Computed values

Task: estimate the DFT-PBEsol result for WCd2MgO6 in R3 (5 GPa) (remark: without LO-TO splitting).
Answer: highest phonon wavenumber at q = 0 (without LO–TO splitting) 825 cm⁻¹

Task: estimate the DFT-PBEsol result for Ti2As in I4/mmm (remark: without LO-TO splitting).
Answer: highest phonon wavenumber at q = 0 (without LO–TO splitting) 383 cm⁻¹

Task: estimate the DFT-PBEsol result for ScLaNa2SeS3 in Pm (under biaxial strain of +1% in the (010) plane) (remark: without LO-TO splitting).
Answer: highest phonon wavenumber at q = 0 (without LO–TO splitting) 271 cm⁻¹

Task: estimate the DFT-HSE06 result for SnAlLa in P-6m2 (remark: without LO-TO splitting).
Answer: highest phonon wavenumber at q = 0 (without LO–TO splitting) 318 cm⁻¹

Task: estimate the DFT-r2SCAN result for Al2In4As3P3 in P3m1 (remark: without LO-TO splitting).
Answer: highest phonon wavenumber at q = 0 (without LO–TO splitting) 439 cm⁻¹

Task: estimate the rVV10 result for ordered PdSI0.5Br1.5 in Pm (remark: without LO-TO splitting).
Answer: highest phonon wavenumber at q = 0 (without LO–TO splitting) 309 cm⁻¹

Task: estimate the HISS result for Li3SbSe2Te2 in Cmm2 (remark: without LO-TO splitting).
Answer: highest phonon wavenumber at q = 0 (without LO–TO splitting) 358 cm⁻¹

Q: What does DFT-PBEsol give for Ru2BaSiP in I4mm (remark: without LO-TO splitting)?
A: The highest phonon wavenumber at q = 0 (without LO–TO splitting) is 393 cm⁻¹.

Q: What does DFT-r2SCAN give for MgBa2P2 in Cmc21 (remark: without LO-TO splitting)?
A: The highest phonon wavenumber at q = 0 (without LO–TO splitting) is 283 cm⁻¹.

Task: estimate the DFT-PBEsol result for CaMnF6 in R-3 (remark: without LO-TO splitting).
Answer: highest phonon wavenumber at q = 0 (without LO–TO splitting) 627 cm⁻¹

Task: estimate the SevenNet-0 (machine-learned potential) result for Ga4NP2As in Cm (under biaxial strain of -1.2% in the (001) plane) (remark: without LO-TO splitting).
Answer: highest phonon wavenumber at q = 0 (without LO–TO splitting) 385 cm⁻¹

Q: What does DFT-PBEsol give for La2AsTe in R-3m (remark: without LO-TO splitting)?
A: The highest phonon wavenumber at q = 0 (without LO–TO splitting) is 174 cm⁻¹.